Calculated properties

WNi6Zn in P4/mmm, +1% biaxial strain in the (001) plane
functional: PBEsol
electronic DOS in a window of about ±0.2 eV centered on the Fermi energy: 0.286 states/eV per atom
energy difference ΔE with respect to the unstrained lattice: 2.080 meV per atom
average in-plane normal stress (+ tensile, − compressive): 2.906 GPa

tetragonal GaZn2Ti3 in P4/mmm, +1.5% biaxial strain in the (001) plane
functional: HSE06
electronic DOS in a window of about ±0.2 eV centered on the Fermi energy: 0.688 states/eV per atom
energy difference ΔE with respect to the unstrained lattice: 3.032 meV per atom
average in-plane normal stress (+ tensile, − compressive): 1.822 GPa

tetragonal Zn3Ni2Ru in P4/mmm
functional: PBEsol
electronic DOS in a window of about ±0.2 eV centered on the Fermi energy: 0.797 states/eV per atom
elastic modulus C11: 189.8 GPa
elastic modulus C12: 196.4 GPa
elastic modulus C13: 166.4 GPa
elastic modulus C33: 225.1 GPa
elastic modulus C44: 124.6 GPa

trigonal Mo6N in P-31m
functional: SCAN
electronic DOS in a window of about ±0.2 eV centered on the Fermi energy: 0.807 states/eV per atom